Calculations on GaAl2Co4Mn (Pmmm) with PBEsol yield a longitudinal sound speed in the polycrystalline material of 6.636 km s⁻¹, a transverse acoustic velocity v_T in polycrystalline form of 3.675 km s⁻¹ and a Debye characteristic temperature from elastic data of 543.7 K.
Calculations on Fr2PdF6 (Fm-3m) with PET-MAD-S 1.6 (machine-learned potential) yield a longitudinal sound speed in the polycrystalline material of 3.087 km s⁻¹, a transverse acoustic velocity v_T in polycrystalline form of 1.699 km s⁻¹ and a Debye characteristic temperature from elastic data of 206.6 K.